With r2SCAN with a full core hole, we obtain for an O atom (neighbours Ga at 1.91 Å (which has 5 O), Zn at 2.01 Å (4 O), In at 2.17 Å (5 O), In at 2.21 Å (5 O); 2.6 Å from the defect) at an O vacancy (charge +2; the missing O was bonded to 2 In, 1 Ga and 1 Zn; nearest metals In at 2.3 Å, Zn at 2.4 Å, In at 2.5 Å, Ga at 2.8 Å and Zn at 3.3 Å) in amorphous InGaZnO4 (1 eV broadening, energy scale calibrated to ZnO's measured peak) (remark: not checked against measurements; a learned potential made the glass) an O K-edge absorption cross section at the 1st of 2 peaks of 1.34 Mb and a σ_abs at O K-edge peak 2 of 2 of 0.76 Mb.